Calculated properties

Within r2SCAN shifted to the HSE06 gap, Ca$_{2}$Ti$_{3}$O$_{8}$ in P6$_{3}$mc, no. 186 is found to have a RI at 589 nm (polarization ⊥ c) of 2.20 and a refractive index for 589 nm light polarised parallel to the c-axis of 1.98. Rb2LiTlTe2 in Ibam was studied in r2SCAN+rVV10 shifted to the HSE06 gap, where its refractive index n along [100] at λ = 589 nm equals 3.01, its refractive index for 589 nm light polarised parallel to the b-axis equals 2.67 and its refractive index for 589 nm light polarised parallel to the c-axis equals 2.94. Within r2SCAN+rVV10 shifted to the HSE06 gap, CaAg2(CO3)2 in P-3 is found to have a RI at 589 nm (polarization ⊥ c) of 1.81 and a refractive index for 589 nm light polarised parallel to the c-axis of 1.68. Within r2SCAN+rVV10 shifted to the HSE06 gap, LiTlRuCl$_{6}$ in P312, no. 149 is found to have a RI at 589 nm (polarization ⊥ c) of 2.03 and a refractive index for 589 nm light polarised parallel to the c-axis of 3.47. Na$_{2}$Ru$_{2}$O$_{7}$ in C2/m, no. 12 was studied in r2SCAN shifted to the HSE06 gap, where its principal refractive index at 589 nm (axis inclined 27° to c) equals 2.19, its refractive index for 589 nm light polarised parallel to the b-axis equals 2.25 and its refractive index for 589 nm light polarised at an angle of 16° to the a-axis equals 3.46. CrNb$_{2}$O$_{6}$ in P4$_{2}$/mnm, no. 136 was studied in r2SCAN+U shifted to the HSE06 gap, where its RI at 589 nm (polarization ⊥ c) equals 2.58 and its refractive index for 589 nm light polarised parallel to the c-axis equals 3.61. Within r2SCAN shifted to the HSE06 gap, NdP$_{5}$O$_{14}$ in P2$_{1}$/c, no. 14 is found to have a principal refractive index at 589 nm (axis inclined 33° to c) of 1.61, a refractive index for 589 nm light polarised at an angle of 32° to the a-axis of 1.61 and a refractive index for 589 nm light polarised parallel to the b-axis of 1.63. Measurements on NdP5O14 (P21/c) find a refractive index of 1.62 (single crystal). Sr$_{2}$ScMoO$_{6}$ in P$\bar{1}$, no. 2 was studied in r2SCAN+U shifted to the HSE06 gap, where its refractive index for 589 nm light polarised at an angle of 59° to the a-axis equals 2.28, its refractive index for 589 nm light polarised at an angle of 31° to the a-axis equals 2.31 and its refractive index at 589 nm for light polarized at 23° to b equals 2.35. RbCaCeCl$_{6}$ in P$\bar{3}$1c, no. 163 was studied in r2SCAN+U shifted to the HSE06 gap, where its RI at 589 nm (polarization ⊥ c) equals 1.55 and its refractive index for 589 nm light polarised parallel to the c-axis equals 1.54. NaCdF$_{3}$ in R3c, no. 161 was studied in r2SCAN shifted to the HSE06 gap, where its RI at 589 nm (polarization ⊥ c) equals 1.47 and its refractive index for 589 nm light polarised parallel to the c-axis equals 1.46. RbPbInCl$_{4}$ in I4mm, no. 107 was studied in r2SCAN shifted to the HSE06 gap + spin-orbit coupling, where its RI at 589 nm (polarization ⊥ c) equals 2.09 and its refractive index for 589 nm light polarised parallel to the c-axis equals 2.03. Ca$_{2}$WO$_{5}$ in C2, no. 5 was studied in r2SCAN shifted to the HSE06 gap, where its refractive index for 589 nm light polarised parallel to the b-axis equals 1.87, its refractive index n for 589 nm light polarised nearly normal to the b–c plane equals 1.94 and its principal refractive index at 589 nm (axis inclined 8° to c) equals 1.99. Tl$_{2}$AsF$_{5}$ in Cmcm, no. 63 was studied in r2SCAN+rVV10 shifted to the HSE06 gap, where its refractive index n along [100] at λ = 589 nm equals 1.93, its refractive index for 589 nm light polarised parallel to the b-axis equals 1.85 and its refractive index for 589 nm light polarised parallel to the c-axis equals 1.93. Within r2SCAN shifted to the HSE06 gap, Cs$_{3}$Ag$_{2}$F$_{9}$ in P$\bar{3}$m1, no. 164 is found to have a RI at 589 nm (polarization ⊥ c) of 2.24 and a refractive index for 589 nm light polarised parallel to the c-axis of 2.14. C$_{20}$H$_{36}$Cl$_{2}$CuN$_{12}$O$_{8}$ in P$\bar{1}$, no. 2 was studied in r2SCAN+rVV10 shifted to the HSE06 gap, where its refractive index for 589 nm light polarised at an angle of 8° to the a-axis equals 1.56, its refractive index at 589 nm for light polarized at 31° to b equals 1.71 and its principal refractive index at 589 nm (axis inclined 23° to c) equals 1.79. Within r2SCAN+rVV10 shifted to the HSE06 gap, ScSeCl in P4$_{2}$/mmc, no. 131 is found to have a RI at 589 nm (polarization ⊥ c) of 2.38 and a refractive index for 589 nm light polarised parallel to the c-axis of 2.81. Cu$_{2}$NiO$_{4}$ in C2/c, no. 15 was studied in r2SCAN+U shifted to the HSE06 gap, where its principal refractive index at 589 nm (axis inclined 9° to c) equals 3.33, its refractive index n for 589 nm light polarised nearly normal to the b–c plane equals 3.74 and its refractive index at 589 nm for light polarized at 3° to b equals 4.54. Within r2SCAN shifted to the HSE06 gap, HgAl$_{4}$O$_{7}$ in C2/c, no. 15 is found to have a refractive index for 589 nm light polarised at an angle of 20° to the a-axis of 1.71, a refractive index for 589 nm light polarised parallel to the b-axis of 1.73 and a principal refractive index at 589 nm (axis inclined 36° to c) of 1.77. RbLiFe2Cl8 in C2/m was studied in r2SCAN+U+rVV10 shifted to the HSE06 gap, where its refractive index for 589 nm light polarised at an angle of 16° to the a-axis equals 1.80, its refractive index for 589 nm light polarised parallel to the b-axis equals 1.81 and its principal refractive index at 589 nm (axis inclined 26° to c) equals 1.83. MgInGaTe$_{4}$ in I$\bar{4}$, no. 82 was studied in r2SCAN+rVV10 shifted to the HSE06 gap, where its RI at 589 nm (polarization ⊥ c) equals 3.30 and its refractive index for 589 nm light polarised parallel to the c-axis equals 3.25. Within r2SCAN+rVV10 shifted to the HSE06 gap, Cs$_{2}$EuMgSb$_{2}$ in P$\bar{4}$m2, no. 115 is found to have a RI at 589 nm (polarization ⊥ c) of 2.96 and a refractive index for 589 nm light polarised parallel to the c-axis of 2.77. Within r2SCAN shifted to the HSE06 gap, Bi$_{2}$CmO$_{4}$At in P4/mmm, no. 123 is found to have a RI at 589 nm (polarization ⊥ c) of 2.78 and a refractive index for 589 nm light polarised parallel to the c-axis of 2.54. Within r2SCAN+rVV10 shifted to the HSE06 gap, Tl4HfS4 in P-1 is found to have a principal refractive index at 589 nm (axis inclined 3° to c) of 3.42, a refractive index for 589 nm light polarised at an angle of 21° to the a-axis of 3.50 and a refractive index at 589 nm for light polarized at 16° to b of 3.52. Cs5CuBi2 in R-3m was studied in r2SCAN+rVV10 shifted to the HSE06 gap, where its RI at 589 nm (polarization ⊥ c) equals 3.39 and its refractive index for 589 nm light polarised parallel to the c-axis equals 4.45.